Relaxed structures from a DFT study of interstitial O at the perfect basal screw dislocation in GaN (P63mc)

They can include metastable forms and reference structures, such as a clean host or a free molecule. Learned potentials proposed many of the starting structures, and made any amorphous part.

The defect in the dipole's cell (Ga288N288O, charge -1), relaxed in r2SCAN:
577
Lattice="16.6421 -15.5336 1.5917 16.5744 15.5336 -1.592 0 0 12.7345" pbc="T T T"
N 23.27 7.485 -0.752
Ga 10.364 8.084 -0.609
N 12.206 7.452 -0.464
Ga 21.428 8.098 -0.537
N 21.433 10.049 -0.51
Ga 12.205 10.671 -0.477
N 21.452 4.886 -0.416
Ga 12.22 5.501 -0.406
N 17.741 7.454 -0.41
Ga 15.901 8.089 -0.395
N 15.899 10.04 -0.4
Ga 17.738 10.677 -0.402
N 15.915 4.864 -0.301
Ga 17.754 5.503 -0.311
N 17.731 12.628 -0.329
Ga 15.891 13.264 -0.301
N 12.201 2.265 -0.169
Ga 21.439 2.931 -0.219
N 17.75 2.278 -0.086
Ga 15.91 2.914 -0.116
Ga 29.771 2.918 0.136
N 15.934 -0.314 0.16
Ga 12.238 0.321 0.19
Ga 17.768 0.33 0.158
N 3.858 2.271 0.202
N 26.07 2.279 0.226
Ga 15.932 -2.264 0.315
N 21.466 -0.299 0.27
N 12.247 -2.908 0.389
N 17.769 -2.901 0.356
N 10.427 -0.319 0.377
Ga 23.268 0.403 0.408
Ga 10.412 -2.261 0.523
Ga 21.47 -2.254 0.472
Ga 26.104 5.563 0.537
N 10.41 -5.476 0.622
Ga 7.609 2.9 0.565
N 7.613 4.85 0.619
Ga 23.313 -4.836 0.701
N 23.308 -2.873 0.71
Ga 24.331 3.065 0.658
N 24.278 4.972 0.826
Ga 24.213 8.107 0.826
Ga 6.7 -4.844 0.91
N 6.688 -2.891 0.947
N 27.008 -5.496 0.964
Ga 9.443 5.487 0.975
N 9.43 7.439 0.965
Ga 27.008 -2.264 1.076
N 20.507 7.452 1.074
Ga 13.134 8.088 1.133
N 13.135 10.038 1.119
Ga 20.503 10.681 1.1
N 28.844 -2.913 1.208
Ga 4.852 -2.272 1.162
N 27.014 -0.313 1.212
N 13.149 4.861 1.208
Ga 20.524 5.495 1.195
N 14.974 7.454 1.196
Ga 18.667 8.089 1.173
N 18.664 10.041 1.18
Ga 14.973 10.675 1.193
Ga 6.642 0.349 1.308
N 9.391 2.249 1.253
N 18.686 4.863 1.286
Ga 14.984 5.503 1.273
N 14.967 12.626 1.275
Ga 18.655 13.266 1.27
N 4.834 -0.322 1.382
N 32.529 -0.319 1.446
Ga 28.843 0.318 1.394
Ga 13.135 2.913 1.41
Ga 1.144 0.325 1.471
N 14.966 2.271 1.477
N 20.555 2.28 1.48
Ga 18.704 2.909 1.485
N 15.019 -13.265 1.693
Ga 18.68 -12.615 1.74
Ga 15 0.324 1.73
N 28.859 2.266 1.711
N 13.175 -0.318 1.795
N 18.706 -0.312 1.775
Ga 20.544 0.339 1.834
Ga 4.793 2.922 1.835
Ga 27.06 2.94 1.809
N 13.194 -10.667 1.935
N 18.698 -10.665 1.902
Ga 15.027 -10.027 1.894
N 15.009 -2.905 1.918
Ga 18.699 -2.264 1.94
Ga 20.535 -10.024 1.999
N 15.015 -8.077 1.979
Ga 13.178 -7.435 2.033
Ga 18.696 -7.441 2.012
N 18.699 -5.491 2.012
Ga 15.013 -4.853 1.992
Ga 13.172 -2.265 1.956
Ga 9.442 0.321 1.96
N 6.586 2.239 2.025
N 20.534 -8.076 2.105
N 13.174 -5.488 2.059
Ga 20.54 -4.856 2.098
N 20.533 -2.906 2.054
N 27.024 4.884 2.087
N 9.49 -8.034 2.183
Ga 9.476 -4.842 2.231
N 9.464 -2.895 2.153
N 24.226 -0.212 2.236
O 23.344 2.62 2.204
Ga 6.663 5.483 2.201
Ga 24.236 -7.452 2.322
N 24.241 -5.497 2.305
Ga 24.228 -2.204 2.324
N 23.275 7.469 2.432
N 7.639 -5.477 2.477
Ga 26.071 -4.846 2.54
Ga 7.638 -2.255 2.53
Ga 23.29 5.518 2.465
N 26.055 -2.888 2.633
N 10.39 4.85 2.606
Ga 10.365 8.079 2.568
Ga 21.435 8.093 2.646
N 7.684 -0.313 2.748
N 12.207 7.45 2.717
N 21.436 10.045 2.674
Ga 12.204 10.672 2.704
N 3.919 -2.902 2.755
Ga 29.769 -2.271 2.824
Ga 26.051 0.341 2.806
Ga 10.376 2.906 2.842
N 21.472 4.865 2.792
Ga 12.22 5.499 2.776
N 17.738 7.455 2.77
Ga 15.898 8.09 2.786
N 15.898 10.041 2.782
Ga 17.738 10.677 2.781
N 15.906 4.865 2.878
Ga 17.744 5.504 2.862
N 17.73 12.628 2.853
Ga 15.891 13.263 2.881
N 2.073 -0.318 3.038
N 29.767 -0.32 2.979
Ga 3.899 0.336 3.023
N 12.203 2.264 3.01
Ga 31.599 0.32 3.054
N 17.714 2.268 3.066
Ga 15.89 2.915 3.05
Ga 21.531 2.901 3.072
N 17.758 -13.262 3.309
Ga 15.929 -12.621 3.308
N 15.926 -0.319 3.339
Ga 17.757 0.324 3.332
Ga 29.75 2.912 3.337
Ga 12.238 0.32 3.371
N 3.858 2.271 3.386
N 26.128 2.27 3.363
N 15.94 -10.671 3.476
Ga 17.776 -10.029 3.5
N 17.766 -2.908 3.532
Ga 15.93 -2.267 3.497
N 21.453 -0.344 3.482
N 21.463 -10.661 3.593
Ga 12.28 -10.016 3.553
N 12.256 -8.068 3.631
N 17.772 -8.08 3.593
Ga 15.934 -7.442 3.575
N 15.933 -5.493 3.586
Ga 17.772 -4.857 3.595
N 12.248 -2.908 3.571
N 10.427 -0.321 3.56
Ga 21.465 -7.451 3.715
N 21.469 -5.5 3.705
Ga 12.252 -4.851 3.659
Ga 10.412 -2.263 3.708
Ga 21.451 -2.286 3.66
Ga 7.61 2.899 3.748
Ga 24.413 3.027 3.707
Ga 26.104 5.544 3.728
Ga 10.42 -7.415 3.767
N 10.412 -5.473 3.811
N 7.614 4.849 3.803
N 23.302 -8.097 3.89
Ga 23.307 -4.857 3.876
N 23.296 -2.904 3.889
Ga 23.283 0.259 3.869
N 24.28 4.917 4.018
Ga 24.209 8.083 4.016
N 27.01 -5.503 4.136
Ga 6.702 -4.847 4.097
N 6.689 -2.894 4.133
N 9.433 7.438 4.148
Ga 9.444 5.485 4.159
Ga 4.853 -2.273 4.347
Ga 27.002 -2.264 4.265
N 20.5 7.452 4.253
Ga 13.133 8.086 4.315
N 13.134 10.035 4.3
Ga 20.504 10.675 4.284
N 28.841 -2.912 4.39
N 27.004 -0.313 4.406
N 9.392 2.248 4.436
N 13.147 4.859 4.391
Ga 20.502 5.499 4.359
N 14.974 7.454 4.379
Ga 18.662 8.089 4.354
N 18.663 10.041 4.363
Ga 14.972 10.674 4.376
Ga 6.643 0.348 4.491
N 18.658 4.87 4.463
Ga 14.981 5.503 4.455
N 14.968 12.624 4.458
Ga 18.656 13.264 4.452
N 4.835 -0.323 4.566
N 32.529 -0.32 4.628
Ga 28.828 0.317 4.585
N 23.154 2.041 4.648
N 20.389 2.25 4.625
Ga 13.132 2.912 4.592
Ga 18.605 2.918 4.645
Ga 1.144 0.324 4.654
N 14.962 2.27 4.658
N 15.006 -13.265 4.885
Ga 18.679 -12.617 4.925
Ga 14.996 0.322 4.911
N 28.812 2.264 4.916
N 13.172 -0.32 4.979
N 18.661 -0.334 4.959
Ga 20.485 0.318 4.999
Ga 4.794 2.921 5.019
Ga 26.982 2.906 5.046
N 13.186 -10.673 5.127
N 18.697 -10.666 5.087
Ga 15.022 -10.031 5.082
N 15.007 -2.909 5.102
Ga 13.17 -2.267 5.14
Ga 18.682 -2.28 5.125
Ga 9.443 0.32 5.143
Ga 20.534 -10.028 5.184
N 15.013 -8.081 5.165
Ga 13.176 -7.44 5.222
Ga 18.692 -7.448 5.196
N 13.173 -5.493 5.246
N 18.69 -5.5 5.196
Ga 15.011 -4.857 5.177
N 20.514 -2.934 5.239
N 6.588 2.238 5.208
N 20.532 -8.081 5.29
Ga 20.532 -4.878 5.282
N 9.463 -2.902 5.339
N 27.002 4.852 5.29
N 9.488 -8.053 5.368
Ga 9.474 -4.85 5.419
Ga 6.664 5.481 5.386
Ga 24.235 -7.46 5.505
N 24.24 -5.505 5.49
Ga 24.25 -2.344 5.525
N 24.293 -0.436 5.455
N 23.271 7.415 5.621
N 7.637 -5.495 5.664
Ga 26.087 -4.884 5.726
Ga 7.638 -2.256 5.715
Ga 23.276 5.447 5.659
N 26.088 -2.943 5.823
N 10.39 4.849 5.791
Ga 10.367 8.069 5.757
Ga 21.437 8.079 5.825
N 3.919 -2.906 5.939
N 7.684 -0.314 5.932
N 21.429 4.841 5.95
N 12.21 7.446 5.902
N 21.438 10.034 5.856
Ga 12.209 10.664 5.89
Ga 29.77 -2.274 6.006
Ga 26.031 0.293 6.023
Ga 10.376 2.905 6.026
Ga 12.221 5.496 5.96
Ga 17.734 5.507 6.047
N 17.735 7.457 5.955
Ga 15.896 8.09 5.97
N 15.897 10.04 5.966
Ga 17.737 10.676 5.964
N 17.731 12.627 6.037
N 22.961 2.042 6.101
N 15.898 4.865 6.063
Ga 15.892 13.263 6.064
N 2.074 -0.32 6.22
N 29.771 -0.324 6.16
Ga 3.9 0.335 6.206
Ga 31.6 0.318 6.236
N 12.203 2.264 6.196
Ga 15.87 2.915 6.243
Ga 21.248 2.9 6.208
N 17.689 2.269 6.268
N 17.756 -13.263 6.494
Ga 15.927 -12.622 6.493
N 15.912 -0.322 6.527
Ga 17.738 0.322 6.519
Ga 29.741 2.909 6.518
Ga 12.237 0.319 6.555
N 25.97 2.241 6.616
N 3.859 2.27 6.57
N 15.939 -10.672 6.662
Ga 12.262 -10.033 6.744
Ga 17.775 -10.031 6.686
N 17.76 -2.914 6.723
Ga 15.923 -2.27 6.683
N 21.395 -0.392 6.659
N 10.427 -0.322 6.744
N 21.463 -10.662 6.778
N 12.246 -8.082 6.817
N 17.771 -8.082 6.78
Ga 15.933 -7.445 6.76
N 15.93 -5.496 6.772
Ga 12.247 -4.858 6.843
Ga 17.769 -4.862 6.781
N 12.246 -2.913 6.756
Ga 21.433 -2.323 6.844
Ga 21.462 -7.458 6.901
N 21.459 -5.509 6.895
Ga 10.411 -2.265 6.891
Ga 23.217 0.206 6.891
Ga 7.611 2.899 6.933
Ga 26.051 5.487 6.919
Ga 10.409 -7.437 6.959
N 10.408 -5.49 6.998
N 7.614 4.849 6.988
N 23.302 -8.099 7.076
Ga 23.301 -4.888 7.072
N 23.278 -2.944 7.09
N 24.218 4.824 7.247
Ga 24.2 8.075 7.193
N 27.015 -5.515 7.331
Ga 6.7 -4.851 7.278
N 6.689 -2.897 7.316
Ga 24.196 2.879 7.288
Ga 9.446 5.482 7.345
N 9.434 7.433 7.336
N 20.5 7.453 7.435
Ga 4.853 -2.274 7.53
Ga 27.015 -2.283 7.45
Ga 20.497 5.506 7.543
Ga 13.134 8.084 7.501
Ga 18.66 8.091 7.537
N 13.137 10.033 7.487
N 18.663 10.041 7.547
Ga 20.505 10.673 7.464
N 28.852 -2.921 7.576
N 27.026 -0.332 7.595
N 9.394 2.249 7.621
N 13.146 4.859 7.577
N 18.656 4.869 7.646
Ga 14.98 5.503 7.643
N 14.975 7.453 7.564
Ga 14.974 10.673 7.56
N 14.972 12.623 7.642
Ga 18.657 13.263 7.636
N 4.836 -0.324 7.749
Ga 6.643 0.348 7.674
N 32.532 -0.321 7.809
Ga 1.146 0.324 7.837
Ga 28.84 0.312 7.767
N 20.383 2.25 7.836
Ga 13.127 2.912 7.782
Ga 18.588 2.918 7.848
N 14.956 2.271 7.854
N 14.999 -13.266 8.067
Ga 18.68 -12.617 8.108
N 18.653 -0.331 8.145
Ga 14.991 0.322 8.1
N 28.801 2.262 8.093
N 13.168 -0.321 8.165
Ga 20.475 0.314 8.182
Ga 4.795 2.921 8.203
Ga 26.97 2.905 8.221
N 13.183 -10.676 8.313
N 18.698 -10.667 8.271
Ga 15.018 -10.032 8.266
N 15.01 -8.082 8.35
N 15.005 -2.91 8.289
Ga 13.167 -2.269 8.324
Ga 18.678 -2.277 8.312
Ga 9.444 0.321 8.327
Ga 20.535 -10.029 8.369
Ga 13.171 -7.445 8.404
Ga 18.693 -7.446 8.381
N 13.172 -5.497 8.429
N 18.69 -5.498 8.383
Ga 15.009 -4.858 8.362
N 20.512 -2.924 8.443
N 6.588 2.237 8.392
N 20.532 -8.081 8.479
Ga 20.531 -4.872 8.475
N 9.462 -2.904 8.522
N 24.279 -0.364 8.535
N 26.994 4.85 8.472
N 9.466 -8.093 8.554
Ga 9.47 -4.853 8.601
Ga 6.664 5.483 8.571
Ga 24.238 -7.464 8.693
N 24.243 -5.512 8.682
Ga 24.243 -2.302 8.684
N 7.634 -5.501 8.843
N 23.27 7.437 8.807
Ga 26.083 -4.877 8.91
Ga 7.638 -2.256 8.897
Ga 23.266 5.481 8.861
Ga 10.367 8.075 8.942
N 26.076 -2.928 9.004
N 23.171 2.21 9.031
N 10.39 4.849 8.978
Ga 21.433 8.085 9.011
N 21.436 10.038 9.04
N 3.919 -2.908 9.121
N 7.685 -0.315 9.114
N 21.43 4.868 9.13
Ga 12.221 5.498 9.147
N 12.209 7.448 9.088
N 17.737 7.458 9.139
Ga 12.209 10.665 9.073
Ga 17.738 10.677 9.148
Ga 29.776 -2.275 9.19
Ga 26.053 0.308 9.19
Ga 10.377 2.906 9.213
N 15.903 4.866 9.248
Ga 17.739 5.509 9.235
Ga 15.897 8.09 9.155
N 15.898 10.04 9.151
N 17.732 12.628 9.221
Ga 15.893 13.263 9.249
N 29.782 -0.324 9.341
Ga 21.389 2.913 9.328
N 2.074 -0.32 9.403
Ga 3.9 0.335 9.389
Ga 31.608 0.319 9.417
N 12.204 2.265 9.386
Ga 15.874 2.916 9.435
N 17.695 2.271 9.466
N 17.758 -13.264 9.675
Ga 15.929 -12.621 9.671
N 15.915 -0.32 9.713
Ga 12.238 0.32 9.742
Ga 17.741 0.325 9.709
Ga 29.75 2.914 9.689
N 15.942 -10.671 9.842
N 21.44 -0.324 9.824
N 26.01 2.25 9.815
N 3.86 2.27 9.753
Ga 12.253 -10.032 9.923
Ga 17.777 -10.028 9.868
Ga 15.933 -7.442 9.942
N 12.245 -2.913 9.94
N 17.76 -2.907 9.912
Ga 15.923 -2.268 9.868
N 10.427 -0.321 9.928
N 21.464 -10.662 9.962
N 12.241 -8.081 9.999
N 17.771 -8.079 9.965
N 15.932 -5.493 9.955
Ga 12.245 -4.859 10.024
Ga 17.77 -4.856 9.967
Ga 21.458 -2.277 10.024
Ga 23.246 0.351 9.963
Ga 10.401 -7.443 10.133
Ga 21.466 -7.449 10.086
N 21.468 -5.498 10.08
Ga 10.411 -2.263 10.073
Ga 7.61 2.9 10.117
Ga 26.06 5.509 10.103
N 10.405 -5.494 10.176
N 7.614 4.85 10.172
N 23.302 -8.097 10.263
Ga 23.307 -4.862 10.252
N 23.293 -2.91 10.261
Ga 24.223 2.919 10.43
N 24.23 4.866 10.433
Ga 24.206 8.102 10.372
N 27.014 -5.508 10.515
Ga 6.699 -4.848 10.458
N 6.688 -2.895 10.497
Ga 9.444 5.487 10.528
N 9.431 7.441 10.52
Ga 27.018 -2.276 10.629
N 20.501 7.457 10.621
Ga 20.503 10.678 10.648
Ga 4.852 -2.273 10.712
Ga 20.503 5.507 10.731
N 14.976 7.454 10.75
Ga 13.135 8.086 10.686
Ga 18.662 8.091 10.723
N 13.136 10.036 10.672
N 18.663 10.042 10.731
Ga 14.974 10.674 10.745
N 28.853 -2.919 10.758
N 27.037 -0.326 10.765
N 9.391 2.249 10.805
N 13.151 4.861 10.763
N 18.667 4.87 10.83
Ga 14.986 5.503 10.83
N 14.97 12.624 10.826
Ga 18.656 13.265 10.82
N 4.835 -0.323 10.933
Ga 6.643 0.349 10.858
Ga 28.852 0.316 10.945
N 32.533 -0.32 10.994
Ga 1.147 0.325 11.02
N 14.968 2.273 11.046
N 20.465 2.278 10.981
Ga 13.135 2.913 10.97
Ga 18.646 2.92 11.019
N 15.005 -13.265 11.245
Ga 18.682 -12.615 11.289
N 13.173 -0.319 11.349
N 18.684 -0.316 11.323
Ga 14.998 0.325 11.288
N 28.835 2.265 11.27
Ga 15.021 -10.029 11.444
Ga 20.509 0.345 11.364
Ga 4.794 2.922 11.386
Ga 27.021 2.927 11.383
N 13.187 -10.672 11.487
N 18.7 -10.665 11.454
N 15.011 -8.079 11.531
Ga 15.01 -4.854 11.545
N 15.006 -2.906 11.474
Ga 13.169 -2.266 11.507
Ga 18.692 -2.265 11.493
Ga 9.443 0.321 11.511
Ga 20.536 -10.024 11.552
Ga 13.173 -7.439 11.582
Ga 18.697 -7.439 11.564
N 13.173 -5.492 11.61
N 18.7 -5.488 11.566
N 20.531 -2.898 11.618
N 6.587 2.238 11.576
N 27.018 4.873 11.644
N 9.47 -8.074 11.739
N 20.534 -8.076 11.662
Ga 20.54 -4.852 11.655
N 9.464 -2.897 11.704
N 24.293 -0.316 11.695
Ga 9.474 -4.844 11.779
Ga 6.664 5.485 11.753
Ga 24.236 -7.451 11.877
N 24.242 -5.495 11.864
Ga 24.249 -2.256 11.856
N 7.637 -5.482 12.025
Ga 23.274 5.545 12.024
Ga 26.081 -4.862 12.092
Ga 7.638 -2.254 12.08
N 23.209 2.234 12.134
N 26.075 -2.912 12.183
N 10.39 4.851 12.159
N 3.919 -2.904 12.304
N 7.685 -0.314 12.298
Ga 26.064 0.33 12.35
Ga 29.773 -2.274 12.375
Ga 10.376 2.907 12.395
N 29.778 -0.323 12.527
N 2.073 -0.319 12.589
Ga 3.899 0.336 12.573
Ga 31.607 0.32 12.603
N 17.761 -13.263 12.857
Ga 15.934 -12.619 12.851
N 15.943 -10.669 13.023
Ga 17.778 -10.026 13.05
N 21.464 -10.661 13.145
Ga 12.271 -10.019 13.1
N 17.773 -8.077 13.145
Ga 15.935 -7.439 13.124
N 15.935 -5.49 13.137
Ga 17.774 -4.851 13.148
N 12.25 -8.07 13.18
Ga 12.25 -4.852 13.207
Ga 10.414 -7.421 13.309
Ga 21.469 -7.441 13.267
N 21.476 -5.487 13.259
N 23.302 -8.094 13.443
